DFT results

Y$_2$Cu$_6$Be$_9$Al$_2$ (R$\bar{3}$m) was studied in GGA-PBE, where its mean atomic volume equals 12 Å³/atom.
Within r2SCAN linear response, Ca$_2$CrOsO$_6$ (P2$_1$/m) is found to have a width of the magnon spectrum calculated by linear response of 106 meV, a Curie-Weiss temperature from linear response of -515 K and a spin-wave velocity (linear response) of 36.1 km/s.
Within r²SCAN, Li$_2$Ni$_3$Co$_2$O$_8$ (P$\bar{1}$) is found to have a density ρ of 5.39 g/cm3, an E$_{compound}$ − E$_{competing}$ phases of 72 meV atom⁻¹, a cohesive energy E$_c$ of 4.68 eV/atom and a DOS(E$_F$) of 0.25 per eV per atom.
Within r²SCAN, Li$_4$Zn$_2$GeSi (P$\bar{6}$m2) is found to have a bulk modulus K of 48 GPa.
CsNaMn$_4$P$_4$ (P$\bar{3}$m1) was studied in r²SCAN, where its density ρ equals 3.84 g/cm3, its E$_{compound}$ − E$_{competing}$ phases equals 81 meV atom⁻¹, its cohesive energy E$_c$ equals 3.41 eV/atom and its DOS(E$_F$) equals 0.30 per eV per atom.
Ca2BN2F (P4/nmm) was studied in r²SCAN, where its computed E$_g$ equals 2.6 eV.
CsNaCo$_4$As$_4$ (P4/mmm) was studied in r²SCAN, where its magnetization M equals 0.0 μB per atom.
MnCoGe (Pnma) was studied in r²SCAN, where its density ρ equals 7.96 g/cm3, its E$_{compound}$ − E$_{competing}$ phases equals 21 meV atom⁻¹, its cohesive energy E$_c$ equals 4.17 eV/atom and its DOS(E$_F$) equals 0.16 per eV per atom.
ThPtGe (I4$_1$md) (spin-unpolarized) was studied in r²SCAN, where its computed E$_g$ equals 0.0 eV.
Rb2CuSb (C2/m) was studied in HSEsol, where its mean atomic volume equals 36 Å³/atom.
NaMn2F6 (C2) was studied in r2SCAN+U, where its formation energy per atom equals -2.9 eV/atom.
Within DD-r2SCANH, KPO$_3$ (P2$_1$2$_1$2$_1$) is found to have a DD-r²SCANH direct–fundamental gap difference E$_g$,dir − E$_g$ of 0.03 eV.
CuBa2SbO6 (P4/mmm) was studied in r²SCAN, where its magnetization M equals 0.0 μB per atom.
Within PBE0, Pb$_2$CdF$_6$ (P$\bar{6}$2m) is found to have a formation energy per atom of -2.3 eV/atom.
LuUF8 (P-42m) was studied in r2SCAN+U, where its computed minimum direct band gap equals 1.58 eV.
Within r2SCANh, CuScS$_2$ (I$\bar{4}$2d) is found to have a formation energy per atom of -1.4 eV/atom.
Within r²SCAN, GdVO$_4$ (P3$_1$21) is found to have a highest magnetic moment on any atom of 6.88 Bohr magnetons, a magnetisation μ$_{0M}$ of 0.84 T and an E(lowest non-FM order) − E(FM) of 1 meV per magnetic atom.
Within r2SCAN+D4, (SeS$_7$)$_2$(I$_2$) (C2/m) is found to have a magnetization M of 0.0 μB per atom.
Within an optimally tuned hybrid (PBE-based, with a spin-orbit correction), vacancy-ordered double perovskite Cs$_2$PdBr$_6$ is found to have a computed direct–fundamental bandgap difference (optimally tuned hybrid functional) of 0.11 eV.
Within vdW-DF-cx, CsLiPtSe3 (P63/mmc) is found to have a mean atomic volume of 27 Å³/atom.
FeAl(PO$_4$)$_2$ (C2) was studied in r²SCAN, where its modulus of rigidity equals 21.2 GPa and its Young's modulus equals 38 GPa.
U$_3$HfSb$_5$ (P6$_3$/mcm) was studied in r2SCAN+rVV10, where its mean atomic volume equals 26 Å³/atom.
Ta$_5$Os$_4$ (C2/m) was studied in GGA-PBE, where its mean atomic volume equals 17 Å³/atom.
Within r²SCAN, cubic ZnIn$_2$S$_4$ (Fd$\bar{3}$m) is found to have an energy released on O$_2$ uptake of 3.88 eV per molecule and a gravimetric O$_2$ uptake in the first step of 45.4 %.
Within HSE, CsAuCl4 (C2/c) is found to have a computed E$_g$ of 3.0 eV.
BaFe$_2$OSe$_2$ (Pmmn) (transition: Néel) was studied in r2SCAN linear response, Monte Carlo, where its T_N (linear response) equals 300 K.
Within r2SCAN+U, MgMnFe$_4$O$_8$ (C2/m) is found to have a stabilisation of the most favourable collinear or non-collinear magnetic structure with respect to FM of 265 meV per magnetic atom.
Ac$_2$MgVO$_6$ (R$\bar{3}$) was studied in r2SCAN+U, where its formation energy per atom equals -3.4 eV/atom.
Within GGA-PBE, TaMoN$_2$ (P6$_3$/mmc) is found to have a modulus of rigidity of 242.5 GPa and a Young's modulus of 587 GPa.
MnAg$_4$ (P$\bar{3}$m1) was studied in GGA-PBE, where its highest magnetic moment on any atom equals 3.81 Bohr magnetons, its magnetisation μ$_{0M}$ equals 0.00 T, its absolute value of the spin polarization at E$_F$ equals 0.0 % and its E(lowest non-FM order) − E(FM) equals -120 meV per magnetic atom.
SrHfF6 (Fm-3m) was studied in r²SCAN, where its ε$_∞$ (r2SCAN) equals 1.82.
Within GGA-PBE, BaBOF$_3$ (Cc) is found to have a formation energy per atom of -3.3 eV/atom.